Computed values

Task: estimate the LAK on r2SCAN geometries result for an In atom (bonded to 6 O; 3.64 Å from the defect) at an O vacancy (charge 0; the missing O was bonded to 2 In and 1 Ga; nearest metals Ga at 1.6 Å, In at 1.9 Å, In at 2.4 Å, Ga at 3.0 Å and Ga at 3.4 Å) in amorphous indium gallium oxide with an atomic In:Ga ratio of 1:2 (remark: such values missed their lab check, which had only other elements; a learned potential made the glass).
Answer: quadrupole coupling C_Q of ¹¹⁵In 134 MHz

Task: estimate the HSE06 on r2SCAN geometries result for an In atom (bonded to 6 O; 2.54 Å from the defect) at interstitial H (charge +1; as a hydroxyl; nearest metals Zn at 2.2 Å, In at 2.5 Å, In at 2.6 Å, Ga at 2.6 Å and In at 2.7 Å) in amorphous-phase InGaZnO$_{4}$ (remark: such values missed their lab check, which had only other elements; a learned potential made the glass).
Answer: quadrupole coupling C_Q of ¹¹⁵In -103 MHz

Q: What does r2SCAN with semicore states give for an In atom (bonded to 6 O at 2.11 to 2.41 Å) in In-Ga-Zn oxide (amorphous, 1:2:1 metal atomic ratio) (defect-free quenched configuration #4) (remark: such values missed their lab check, which had only other elements; a learned potential made the glass)?
A: The quadrupole coupling C_Q of ¹¹⁵In is 143 MHz.

Q: What does LAK on r2SCAN geometries give for an In atom (bonded to 6 O; 3.72 Å from the defect) at an O vacancy holding one H (charge +1; as H on metal; the missing O was bonded to 4 Zn; nearest metals Zn at 1.8 Å, Zn at 1.8 Å, Zn at 2.4 Å, Zn at 2.9 Å and Zn at 3.1 Å) in amorphous In-Zn oxide (In:Zn = 1:5) (remark: such values missed their lab check, which had only other elements; a learned potential made the glass)?
A: The quadrupole coupling C_Q of ¹¹⁵In is 186 MHz.